Computed values

| Formula | Case | Theory | Remark | Core-level In 3d binding-energy shift (relative to its element's mean in the defect-free film) [eV] |
|---|---|---|---|---|
| amorphous InGaZnO4 of low density (5.53 g/cm³) | In atom (with a share of the trapped electrons; neighbours O at 2.15, 2.15, 2.15 and 2.47 Å; nearest metal In at 2.75 Å; 2.03 Å from the defect) at an O vacancy (charge 0; the missing O was bonded to 2 In and 1 Ga; nearest metals In at 1.5 Å, In at 2.0 Å, Ga at 2.9 Å, Ga at 3.2 Å and In at 3.2 Å) | r²SCAN ΔSCF | not checked against measurements; a learned potential made the glass | -0.19 |